Calculated properties

NSe2 (No. 1)
functional: r²SCAN+rVV10
24 component of the elastic stiffness tensor in Voigt notation: 0.4 GPa
25 component of the elastic stiffness tensor in Voigt notation: -1.2 GPa
26 component of the elastic stiffness tensor in Voigt notation: -0.2 GPa
34 component of the elastic stiffness tensor in Voigt notation: 0.1 GPa
35 component of the elastic stiffness tensor in Voigt notation: 0.6 GPa
36 component of the elastic stiffness tensor in Voigt notation: -0.5 GPa

CdNa4Ge2Se6 (No. 5)
functional: DFT (r2SCAN)
electron effective mass: 0.78 m0

IrY3C4 (No. 71)
functional: DFT (r2SCAN)
smallest carbon–carbon separation d_min: 1.46 angstrom
closest Ir–C contact distance: 2.22 angstrom
closest Y–C contact distance: 2.55 angstrom

Co8N (Fm-3m)
functional: DFT (r2SCAN)
Co 3d orbital occupancy per atom: 7.7
mean energy of the filled cobalt 3d states measured from the Fermi level: -2.86 eV
N 2p orbital occupancy per atom: 4.3
mean energy of the filled nitrogen 2p states measured from the Fermi level: -7.16 eV

C7H11N3O5 (P21)
functional: r²SCAN+rVV10 shifted to the HSE06 gap
refractive index for 589 nm light polarised at an angle of 8° to the a-axis: 1.60
refractive index at 589 nm for light polarized along b: 1.63
refractive index at 589 nm approximately along c*: 1.69

Au6Ca (No. 15)
functional: DFT (r2SCAN)
bandgap calculated with spin–orbit coupling (SOC): 0.00 eV

ZrK2RbF7 (No. 8)
functional: DFT (r2SCAN)
closest Zr–F contact distance: 2.07 angstrom
closest K–F contact distance: 2.59 angstrom
closest Rb–F contact distance: 2.72 angstrom

Zn2MgBa (No. 62)
functional: DFT (r2SCAN)
absorption cross section per unit volume of a small sphere in water from 400 to 700 nm: 22 μm²/μm³
absorption cross section per unit volume of a small sphere in water from 700 to 1350 nm: 5.2 μm²/μm³

C22H22Cl2S2 (P-1)
functional: r²SCAN+rVV10
C 2p orbital occupancy per atom: 3.1
H 1s orbital occupancy per atom: 0.7
mean energy of the filled hydrogen 1s states measured from the valence band edge: -5.55 eV
S 3p orbital occupancy per atom: 3.9
mean energy of the filled sulfur 3p states measured from the valence band edge: -4.14 eV
Cl 3p orbital occupancy per atom: 5.1

In4Sr3Ge4 (No. 71)
functional: DFT (r2SCAN)
wavelength of the dip in reflectivity: 480 nm
dip reflectivity R_dip: 56 %

Ga5Cu6Y3 (No. 71)
functional: DFT (r2SCAN)
Bader volume averaged over Y sites: 15.2 Å3
Bader volume averaged over Cu sites: 15.6 Å3
Bader volume averaged over Ga sites: 18.2 Å3

Mn2Rh (Pnma)
functional: DFT (r2SCAN)
closest Mn–Rh contact distance: 2.63 angstrom

K2ScCO7P (No. 11)
functional: DFT (r2SCAN)
Bader volume averaged over K sites: 19.5 Å3
Bader volume averaged over Sc sites: 8.8 Å3
Bader volume averaged over C sites: 3.4 Å3
Bader volume averaged over P sites: 2.9 Å3
Bader volume averaged over O sites: 16.9 Å3

PtY5Sb2 (No. 62)
functional: r²SCAN+rVV10
⟨q_Bader⟩(Y): 1.45 e
⟨q_Bader⟩(Pt): -3.07 e
⟨q_Bader⟩(Sb): -2.08 e

CuSmS2 (No. 14)
functional: DFT (r2SCAN)
closest Cu–S contact distance: 2.31 angstrom
closest Sm–S contact distance: 2.80 angstrom

MnMg4B10 (No. 191)
functional: DFT (r2SCAN)
Mn-3d N(EF) per eV per Mn atom: 0.60
B-2p N(EF) per eV per B atom: 0.28

PtFe4Ti5 (No. 123)
functional: DFT (r2SCAN)
plasma frequency: 4.59 eV
vF,rms: 4.29 ×10⁵ m/s
interconnect figure of merit ρλ: 11.3 ×10⁻¹⁶ Ω m²
lowest plasma frequency ωp: 3.89 eV
maximum plasma frequency: 4.90 eV
ρ0λ along the best axis: 9.67 ×10⁻¹⁶ Ω m²

TlCs3Br4 (No. 13)
functional: r²SCAN+rVV10
mean energy of the filled bromine 4p states measured from the valence band edge: -0.96 eV

Ga4Ni3Co (No. 139)
functional: DFT (r2SCAN)
heat of formation: -0.32 eV atom⁻¹

Ba2ZnIn4Al3 (P-4m2)
functional: DFT (r2SCAN)
ε″ (interband, 0.5 eV): 48
ε″ (interband, 0.75 eV): 28
ε″ (interband, 1 eV): 20
ε″ (interband, 1.25 eV): 20
ε″ (interband, 1.5 eV): 24
ε″ (interband, 2 eV): 27

Ga6Hf10C (No. 162)
functional: DFT (r2SCAN)
reflectivity at 450 nm: 42 %
reflectivity at 550 nm: 50 %
reflectivity at 633 nm: 49 %
reflectivity at 650 nm: 50 %

K2UPuN4 (P2/m)
functional: DFT (r2SCAN)
hole effective mass at 7 degrees from the crystallographic a direction: 3.2 m0
hole effective mass along the b axis: 3.7 m0
hole mass 7° off the ab-plane normal: 11 m0

C11H12N4O3S (P-1)
functional: r²SCAN+rVV10
24 component of the elastic stiffness tensor in Voigt notation: -2.5 GPa
25 component of the elastic stiffness tensor in Voigt notation: 6.4 GPa
26 component of the elastic stiffness tensor in Voigt notation: -1.9 GPa
34 component of the elastic stiffness tensor in Voigt notation: -3.2 GPa
35 component of the elastic stiffness tensor in Voigt notation: 5.1 GPa
36 component of the elastic stiffness tensor in Voigt notation: 0.1 GPa

RhNbTa2 (No. 40)
functional: DFT (r2SCAN)
Nb-site Vzz: 9.40 ×10²¹ V/m²
ηQ(Nb): 0.13
absolute value of the nuclear quadrupole coupling constant of niobium: 72.7 MHz
Nb NQR frequency ν_NQR (highest line): 12.1 MHz
Rh-site Vzz: -0.83 ×10²¹ V/m²
ηQ(Rh): 0.30

Mg2CuO3 (No. 12)
functional: r²SCAN shifted to the HSE06 gap
refractive index at 589 nm at 37° to the c axis: 1.78
refractive index for 589 nm light polarised at an angle of 24° to the a-axis: 1.95
refractive index at 589 nm for light polarized along b: 2.45

NbTi3AlCa5Si5O25 (No. 2)
functional: DFT (r2SCAN)
⟨q_Bader⟩(Ca): 1.64 e
⟨q_Bader⟩(Al): 2.61 e
⟨q_Bader⟩(Ti): 2.40 e
⟨q_Bader⟩(Nb): 2.93 e
⟨q_Bader⟩(Si): 3.31 e
⟨q_Bader⟩(O): -1.50 e

Sc2ZrGaO (P4/mmm)
functional: DFT (r2SCAN)
unscreened intraband plasma energy: 3.70 eV
lowest plasmon frequency: 9.20 eV
percentage of solar radiation absorbed by an opaque slab: 46 %
visible light transmittance of a 10 nm film: 22 %
bandwidth of hyperbolic dispersion: 0.00 eV
mean ε2 over 800–2500 nm (interband only, no Drude term): 22

Pu2SrH8 (No. 12)
functional: DFT (r2SCAN)
magnetic moment: 0.00 μB per atom

InTi4SiN2 (No. 187)
functional: DFT (r2SCAN)
ε″ (interband, 3 eV): 13
ε″ (interband, 5 eV): 11

PdHfAs (No. 189)
functional: DFT (r2SCAN)
Bader volume averaged over Hf sites: 14.3 Å3
Bader volume averaged over Pd sites: 17.8 Å3
Bader volume averaged over As sites: 18.9 Å3

CaCuAlGe2 (I-4m2)
functional: DFT (r2SCAN)
⟨q_Bader⟩(Ca): 1.40 e
⟨q_Bader⟩(Cu): -0.19 e
⟨q_Bader⟩(Al): 1.75 e
⟨q_Bader⟩(Ge): -1.48 e

α-oxovanadium(IV) sulfate (No. 85)
functional: hybrid DFT (HSE06)
calculated minimum direct band gap: 3.57 eV